We ran DFT (PBE) on CrIr3 (Pm-3m) and found that its volume is 13.9 Å³ per atom.
When an uncharged OV defect in a (+0.15, +0.15, −2)%-strained 3C-SiC crystal is calculated with ΔSCF r²SCAN, the photon energy of the ZPL is 1.121 eV.